Calculated properties

hydroxylated monoclinic HfO2(-111), 2.3 terminal and 2.3 bridging OH groups per square nanometre, after 4.6 OH-to-fluorine exchanges per square nanometre, one impact of a neutral 25 eV Ar atom, impinging along the normal, aimed 0.1 Å from the highest Hf, with the line 1.88 Å from an F atom 0.6 Å over the top and 0.10 Å from an Hf atom 0.4 Å under the top, surface at 0 K / r²SCAN molecular dynamics (remark: not checked against measurements; one trajectory, not a mean) / θ_f (scattered Ar, from normal) 8 ° / angle between the incident and final velocities of the scattered Ar 172 °
orthorhombic (Pca2_1) Hf0.5Zr0.5O2(001) ferroelectric capacitor with W(110) electrodes at zero bias, 8 cation planes thick, ordered alloy, bcc W strained to fit the film, abrupt single-domain model, polarization counted from cubic fluorite, with Ti in place of all the outermost cations at its top interface, polarized toward the top interface / PBEsol with a finer k-mesh on r²SCAN+rVV10 geometries (remark: the same calculation in HSE06 missed its lab check) / electron barrier height for polarization directed toward the interface 1.87 eV
wurtzite GaN co-doped with Mg (16.7% of cation sites) and Hf (16.7% of cation sites), (0001) film with ε_xx = ε_yy = 0% in the film plane, one Ga32Mg8Hf8N48 SQS supercell, all dipoles reversed together via the layered hexagonal structure / r2SCAN meta-GGA (remark: the same calculation in r2SCAN+rVV10 missed its lab check; real films switch at far lower fields) / forward intrinsic coercive field (maximum-slope estimate from the switching path) 27.7 MV/cm / intrinsic coercive field from the maximum slope of the switching path, backward 28.0 MV/cm
gaseous GeF(OH), name: fluoro(hydroxo)germanium / binary-encounter-Bethe (BEB) theory on G0W0 levels//ωB97X-D3(BJ) (remark: not checked against measurements) / k_iz (Maxwellian, T_e = 2 eV) 8.1e-17 m³/s / k_iz (Maxwellian, T_e = 3 eV) 8.3e-16 m³/s / k_iz (Maxwellian, T_e = 5 eV) 6.4e-15 m³/s / k_iz (Maxwellian, T_e = 10 eV) 3.7e-14 m³/s
V_O in amorphous In-Ga-Zn-O (In:Ga:Zn = 1:4:1 at. ratio), 174-atom supercell, sample 2, E_F at the CBM, referenced to ½O2 / HISS (remark: a learned potential made the glass; not checked against measurements) / formation energy of the most favorable site in the +2 charge state 3.70 eV
ZrO2, polar orthorhombic Pca21 structure, O sublattice 1.56% vacant with no charge compensation, (001) film, biaxial strain of +2%, Zr32O63 cell, homogeneous reversal via Pbcm in which oxygen passes through the cation planes / r2SCAN meta-GGA (remark: not checked against measurements) / ferroelectric switching barrier 142.9 meV per formula unit / energy of the polarization-reversed state with respect to the starting state, for a fixed dopant arrangement -0.1 meV per formula unit / ferroelectric polarization P_s along c, half of the total reversal 2P_s 71.1 μC/cm²
4H-SiC in P63mc, Al on Si's site next to Mg on Si's site, 4H polytype, charge 0, spin 3/2, on the hexagonal site of Si and the quasi-cubic site of Si, about Cs symmetry, nucleus: Mg with 4 C at 2.10 to 2.13 Å, part of the defect, 2.1 Å from the atom with the most spin / HSE06 hybrid DFT / ²⁵Mg quadrupolar coupling constant C_Q 2.05 MHz / asymmetry of the EFG tensor 0.50 / net spin within the atom's Voronoi cell 0.159 electrons / s-orbital spin population in the atom's PAW sphere -0.011 electrons / PAW-sphere p spin population of the atom 0.060 electrons / atomic d spin population ρ_d (PAW sphere) 0.021 electrons
titanium aluminide (TiAl) in No. 123, L1_0 structure, deformed only along the normal to (110), lattice in the plane held / r2SCAN meta-GGA / lowest vibrational frequency of a small supercell strained 6% in tension (rigid translations removed, imaginary shown as negative) 2.59 THz / lowest vibrational frequency of a small supercell strained 9% in tension (rigid translations removed, imaginary shown as negative) 0.19 THz
amorphous Ga-Zn-O with Ga:Zn = 2:1, H atom (of a hydroxyl; nearest O at 0.977 and 1.96 Å; its O has Zn at 1.98 Å (which has 3 O), Zn at 2.00 Å (4 O)) at interstitial H (charge -1; as a hydroxyl; nearest metals Zn at 2.2 Å, Zn at 2.5 Å, Ga at 2.5 Å, Ga at 2.7 Å and Ga at 2.7 Å) / LAK on r²SCAN geometries (remark: such values missed their lab check, which had only other elements; a learned potential made the glass; the structure isn't a minimum in HSE06; metals trap two of the electrons; includes a lasting rearrangement of the glass) / ²H quadrupolar coupling constant (C_Q) 0.255 MHz / asymmetry η_Q of the quadrupole coupling tensor 0.06
clean CoSi2(111) surface with Si–Co–Si trilayer termination, Sn atom (in Cl2Sn; bonded to 2 Cl, and to Co of the surface) of reacted SnCl4 (split into Cl2Sn (on Co and Si) and 2 × Cl (on Co and Si)), adsorbed at a surface density of 0.91 × 10¹⁴ per cm² / r²SCAN ΔSCF on r²SCAN+rVV10 geometries (remark: its lab check passed, but had no case like this; its calibration, in a metal, may not carry over; other products may be lower) / E_B(Sn 3d5/2) (E_F = 0, calibrated to one experimental line) 485.90 eV
pristine Cu(100), Cl atom (bonded to 4 Cu of the surface) of reacted SiHCl3 (split into Cl2HSi (on Cu) and Cl (on Cu)), adsorbed at a surface density of 0.99 × 10¹⁴ per cm² / r²SCAN on r²SCAN+rVV10 geometries (remark: other products may be lower) / ground-state partial charge on Cl from Bader analysis -0.56 e / q_Bader(Cl) with the core hole (hole charge included) -0.05 e / Bader electrons gained by the adsorbate upon core-hole creation (overestimates the charge transfer) 0.55
LiF(100), ligand transfer F* + SiI4 → I* + SiFI3, which hands I to a top Li atom (originally bonded to 5 F), 1.18 nm² cell / transition-state theory on ωB97M-V//r²SCAN+rVV10 (remark: r2SCAN+rVV10 missed its lab check on barriers; the products lie above the transition state) / log10 of the reaction rate per free site (s⁻¹) from the gas at 1 Torr and 150 °C -6.0 / log10 of the reaction rate per free site (s⁻¹) from the gas at 1 Torr and 250 °C -4.9 / log10 of the reaction rate per free site (s⁻¹) from the gas at 1 Torr and 350 °C -4.0 / log10(k/s⁻¹) from the adsorbed state at 150 °C 1.0 / log10(k/s⁻¹) from the adsorbed state at 250 °C 3.2 / log10(k/s⁻¹) from the adsorbed state at 350 °C 4.7
wurtzite GaN in P63mc, In on Ga's site next to a vacancy of Ga, charge -1, spin 1, about Cs symmetry, nucleus: In with 4 N at 2.04 to 2.19 Å, part of the defect, 4.57 Å from the atom with the most spin / DD-PBE0 on HSE06 geometries / C_Q(¹¹⁵In) -234 MHz / net spin within the atom's Voronoi cell 0.001 electrons
Zr(OH)3–OZr(OH)3 + H3O⁺(aq) (Zr–O acid hydrolysis, ZrO2 cluster model), no additional explicit H2O molecules, 1 mol/L etchant, hydrolytic route / PBE0-D3(BJ)/SMD//B3LYP-D4 (remark: this method missed its lab check; the metal has fewer neighbors than in many solids, so may react far more easily than its film; the metal may hold too few waters; with so few waters the barrier may be far off; ωB97M-V's barriers on metals are below measured ones; forms with a further bridge, which can be much lower, were left out) / largest free energy barrier at 25 °C measured from the reactants or any preceding minimum 55.6 kJ/mol / log10 k (Eyring, per bond, k in s⁻¹, 25 °C, 1 M etchant) 3.1
polar Pca2₁ phase of Hf0.75Zr0.25O2 with 3.12 cat.% Si, no applied stress, random alloy modelled by one Hf23Zr8SiO64 SQS, single-domain, axis convention: 1 the longest axis, 3 parallel to P on the fluorite-referenced branch / DFT (PBEsol) (remark: not checked against measurements) / piezoelectric constant e33 -1.53 C m⁻² / piezoelectric constant e31 -1.97 C m⁻² / piezoelectric constant e32 -1.54 C m⁻² / piezoelectric constant e15 -0.41 C m⁻² / piezoelectric constant e24 0.82 C m⁻²
reaction Ti(CH3)(Cp)* → Ti(CH3)* + (Cp)* on Si/Ti-terminated Ti5Si3(0001) / harmonic transition-state theory on rev-vdW-DF2 (remark: this method missed its lab check on barriers; the program warned about an electronic state; the saddle has no imaginary mode on a rigid slab) / log10 k_f(200 °C) in s⁻¹ 5.8 / log10 k_f(300 °C) in s⁻¹ 7.1 / log10 k_f(400 °C) in s⁻¹ 8.0 / log10 of the reverse rate constant in s⁻¹ at 300 °C, per site at unit coverages 8.9